Q: What does vdW-DF2 give for adsorbed H2S on θ-phase TaN(0001) with every next-layer N site taken by NH (molecular adsorption, coverage 1.12 nm⁻²) (remark: not checked against measurements; an idealized termination)?
A: The E_ad (negative values indicate attraction to the surface) is -0.21 eV.

Q: What does r2SCAN+rVV10 give for AlMe2Cl adsorbed on fluorinated α-Al2O3(0001), with 15.3 bridging F per nm² (coverage 0.73 per nm², intact) (remark: not checked against measurements; counts from the monomer, though the vapour can be largely dimers)?
A: The E_ad (negative values indicate attraction to the surface) is -0.42 eV.

Task: estimate the RPBE-D3//r2SCAN+rVV10 result for Ru(EtCp)2 adsorbed on a free monolayer of WSe2 (coverage 0.66 per nm², intact) (remark: not checked against measurements).
Answer: E_ad (negative values indicate attraction to the surface) -0.81 eV

Q: What does ωB97M-V//r2SCAN+rVV10 give for CH2F2 on a Si(100)-(2×1) slab whose dimer atoms each carry one Cl (molecular adsorption, coverage 0.85 nm⁻²) (remark: not checked against measurements)?
A: The E_ad (negative values indicate attraction to the surface) is -0.18 eV.

Task: estimate the optB88-vdW//rev-vdW-DF2 result for C2H2 on Si-terminated TaSi2(10-12) (remark: the same calculation in rev-vdW-DF2 missed its lab check).
Answer: adsorption energy, with more negative values meaning stronger binding -2.57 eV and formation energy referenced to gas-phase CH4 and H2 1.86 eV

Task: estimate the r2SCAN+rVV10//rev-vdW-DF2 result for the CuCl adsorbate on the Al termination of θ-CuAl2(001) with an existing adlayer of 6.8 CH3 per nm² (cell cross-section 1.46 nm^2) (remark: the same calculation in rev-vdW-DF2 missed its lab check on clean surfaces; the surface itself rearranges; the layer rearranges into a higher form than its reference, and a lower one may exist; an adsorbed state may be short-lived).
Answer: adsorption energy, with more negative values meaning stronger binding -3.22 eV and coverage-induced change in adsorption energy from the clean surface (positive if weaker) 0.43 eV

Q: What does RPBE give for hydrogen atom bound to the bare silver(111) surface (adsorbate density 0.87 nm^-2) (remark: the same calculation in r2SCAN+rVV10 missed its lab check)?
A: The E_ad (negative values indicate attraction to the surface) is -1.96 eV and the binding energy relative to ½ H2 (negative = more stable than ½ H2) is 0.33 eV.

Q: What does r2SCAN+rVV10//rev-vdW-DF2 give for SiCl3N(C(CH3)(NCH(CH3)2))(CH(CH3)2)* on Co/Si-terminated CoSi2(110) (remark: the same calculation in rev-vdW-DF2 missed its lab check; a lower, chelated state may have been missed)?
A: The adsorption energy, with more negative values meaning stronger binding is -0.58 eV and the formation energy w.r.t. CH4(g), NH3(g), SiH4(g), HCl(g) and H2(g) is 3.93 eV.

Task: estimate the rev-vdW-DF2 result for Al(CH3)ClF on Al-terminated RuAl(100) (remark: this method missed its lab check).
Answer: adsorption energy, with more negative values meaning stronger binding -2.32 eV and ΔE_f (vs. Al(s), CH4(g), HCl(g), HF(g), H2(g)) -4.11 eV

Task: estimate the rev-vdW-DF2//r2SCAN+rVV10 result for SnH4/α-cristobalite SiO2(101), single-silanol density 4.9 nm⁻² (molecular adsorption, coverage 0.61 nm⁻²) (remark: the same calculation in r2SCAN+rVV10 missed its lab check).
Answer: E_ad (negative values indicate attraction to the surface) -0.22 eV

Task: estimate the optB88-vdW//rev-vdW-DF2 result for CO adsorbed on Ir(111) precovered with 5.8 CO per nm² (1.03 nm² cell) (remark: the same calculation in rev-vdW-DF2 missed its lab check on clean surfaces).
Answer: adsorption energy, with more negative values meaning stronger binding -1.93 eV and coverage-induced change in adsorption energy from the clean surface (positive if weaker) 0.21 eV

Task: estimate the optB88-vdW//rev-vdW-DF2 result for Mo(110) with adsorbed CH3CH2CHCH2 (remark: the same calculation in rev-vdW-DF2 missed its lab check).
Answer: adsorption energy, with more negative values meaning stronger binding -1.78 eV and formation energy referenced to gas-phase CH4 and H2 1.66 eV

Task: estimate the r2SCAN+rVV10//rev-vdW-DF2 result for the Cl adatom on Si-terminated tetragonal MoSi2(112) at an initial O coverage of 12.1 nm⁻² (cell cross-section 1.24 nm^2) (remark: the same calculation in rev-vdW-DF2 missed its lab check on clean surfaces; the surface itself rearranges; the layer has a lower arrangement that the search missed; may include a further rebuilding of the surface).
Answer: adsorption energy, with more negative values meaning stronger binding -3.44 eV and coverage-induced change in adsorption energy from the clean surface (positive if weaker) 0.43 eV

Q: What does RPBE-D3//r2SCAN+rVV10 give for atomic Cl adsorbed on Si0.5Ge0.5(100)-(2×1), with one Cl on each dimer atom (adsorbate density 0.82 nm^-2) (remark: not checked against measurements; distant slab atoms move, so it may depend on the cell's size; one random arrangement of the alloy; a bond of the surface opens)?
A: The E_ad (negative values indicate attraction to the surface) is -1.63 eV and the binding energy relative to ½ Cl2 (negative = more stable than ½ Cl2) is -0.34 eV.

Task: estimate the r2SCAN+rVV10 result for AlMe2(OiPr) adsorbed on a free monolayer of MoS2 (molecular adsorption, coverage 0.72 nm⁻²) (remark: not checked against measurements; counts from the monomer, though the vapour can be largely dimers).
Answer: E_ad (negative values indicate attraction to the surface) -0.68 eV

Task: estimate the ωB97M-V//r2SCAN+rVV10 result for H2S adsorbed on GaN(0001), with NH2 on three in four of the top Ga atoms and NH3 on the rest (coverage 0.95 per nm², intact) (remark: not checked against measurements; the slab has an unscreened polarization field).
Answer: E_ad (negative values indicate attraction to the surface) -0.24 eV

Q: What does r2SCAN+rVV10 give for pyridine adsorbed on Ru(0001), with a quarter layer of O in hcp hollows (2×2) (coverage 0.99 per nm², intact) (remark: not checked against measurements)?
A: The E_ad (negative values indicate attraction to the surface) is -1.59 eV.

Task: estimate the r2SCAN+rVV10//rev-vdW-DF2 result for ZrF4 adsorbed on Si-terminated ZrSi2(021) (axes c < a < b) (remark: the same calculation in rev-vdW-DF2 missed its lab check).
Answer: adsorption energy, with more negative values meaning stronger binding -1.50 eV and ΔE_f (vs. Zr(s), HF(g), H2(g)) -8.11 eV

Q: What does rev-vdW-DF2//r2SCAN+rVV10 give for atomic N adsorbed on bare bixbyite Y2O3(111) (adsorbate density 0.52 nm^-2) (remark: not checked against measurements)?
A: The E_ad (negative values indicate attraction to the surface) is -2.21 eV and the binding energy relative to ½ N2 (negative = more stable than ½ N2) is 2.95 eV.

Task: estimate the ωB97M-V//r2SCAN+rVV10 result for atomic N adsorbed on chlorinated rutile TiO2(110), with 2.6 terminal Cl and 2.6 bridging Cl per nm² (coverage 0.87 per nm²) (remark: not checked against measurements; depends on the slab's thickness; at best metastable, as a reacted form is lower in r2SCAN+rVV10; a bond of the surface opens).
Answer: E_ad (negative values indicate attraction to the surface) -1.09 eV and binding energy relative to ½ N2 (negative = more stable than ½ N2) 3.92 eV

Q: What does rev-vdW-DF2//r2SCAN+rVV10 give for ZnEt2 adsorbed on β-Si3N4(0001) with 6.0 OH and 6.0 NH per nm² (molecular adsorption, coverage 0.67 nm⁻²) (remark: not checked against measurements; the surface is metastable, as it has a lower form)?
A: The E_ad (negative values indicate attraction to the surface) is -0.43 eV.

Task: estimate the optB88-vdW//rev-vdW-DF2 result for CH3CCH on Si-terminated Mo3Si(110) (remark: the same calculation in rev-vdW-DF2 missed its lab check).
Answer: adsorption energy, with more negative values meaning stronger binding -2.14 eV and formation energy referenced to gas-phase CH4 and H2 2.63 eV

Task: estimate the optB88-vdW//rev-vdW-DF2 result for Al(N(CH3)2)2F adsorbed on Al/Co-terminated CoAl(110) (remark: the same calculation in rev-vdW-DF2 missed its lab check).
Answer: adsorption energy, with more negative values meaning stronger binding -2.71 eV and ΔE_f (vs. Al(s), CH4(g), NH3(g), HF(g), H2(g)) -1.08 eV

Q: What does r2SCAN+rVV10 give for Hf(MeCp)2Me(OMe) adsorbed on bare RuO2(110) (molecular adsorption, coverage 0.85 nm⁻²) (remark: this method missed its lab check; partly dissociated, with a bond stretched by over 18%; the slab's magnetism is unchecked; the slab's magnetism is probably much exaggerated; at best metastable, as a reacted form is lower in r2SCAN+rVV10; a bond of the surface opens)?
A: The E_ad (negative values indicate attraction to the surface) is -2.77 eV.

Q: What does rev-vdW-DF2 give for C2H2_ad on the NiAl(110) facet terminated by both Al and Ni and already bearing I adatoms at an areal density of 3.2 nm⁻² (cell cross-section 0.94 nm^2) (remark: this method missed its lab check on clean surfaces)?
A: The adsorption energy, with more negative values meaning stronger binding is -2.26 eV and the coverage-induced change in adsorption energy from the clean surface (positive if weaker) is -0.11 eV.

Task: estimate the ωB97M-V//r2SCAN+rVV10 result for dicobalt hexacarbonyl tert-butylacetylene adsorbed on bare AlN(10-10) (molecular adsorption, coverage 0.59 nm⁻²) (remark: not checked against measurements; at best metastable, as a reacted form is lower in r2SCAN+rVV10).
Answer: E_ad (negative values indicate attraction to the surface) -5.16 eV

Task: estimate the RPBE-D3//r2SCAN+rVV10 result for MeSH adsorbed on hydroxylated monoclinic ZrO2(-111), with 4.5 bridging OH per nm² (molecular adsorption, coverage 0.75 nm⁻²) (remark: not checked against measurements; at best metastable, as a reacted form is lower in r2SCAN+rVV10).
Answer: E_ad (negative values indicate attraction to the surface) -0.76 eV

Task: estimate the RPBE-D3//r2SCAN+rVV10 result for thiophene adsorbed on bare monoclinic WO3(001) (coverage 0.92 per nm², intact) (remark: not checked against measurements).
Answer: E_ad (negative values indicate attraction to the surface) -0.65 eV

Task: estimate the rev-vdW-DF2 result for CH3F adsorbed on Si-terminated IrSi(011) (axes b < a < c) (remark: this method missed its lab check).
Answer: adsorption energy, with more negative values meaning stronger binding -0.34 eV and ΔE_f (vs. CH4(g), HF(g), H2(g)) 0.77 eV

Q: What does RPBE-D3//r2SCAN+rVV10 give for SiI4 on fluorinated monoclinic HfO2(-111) with 18.3 F/nm² (molecular adsorption, coverage 0.76 nm⁻²) (remark: not checked against measurements; the surface is metastable, as it has a lower form)?
A: The E_ad (negative values indicate attraction to the surface) is -0.52 eV.

Q: What does RPBE-D3//r2SCAN+rVV10 give for B2H6 on the hydroxylated (0001) surface of hexagonal La2O3 carrying 10.0 OH groups per nm² (molecular adsorption, coverage 0.83 nm⁻²) (remark: not checked against measurements; one of several forms of this termination; the surface is metastable, as it has a lower form; at best metastable, as a reacted form is lower in r2SCAN+rVV10)?
A: The E_ad (negative values indicate attraction to the surface) is -0.39 eV.

Task: estimate the rev-vdW-DF2 result for EtNH2 adsorbed on bare W(110) (coverage 0.88 per nm², intact) (remark: the same calculation in r2SCAN+rVV10 missed its lab check).
Answer: E_ad (negative values indicate attraction to the surface) -1.44 eV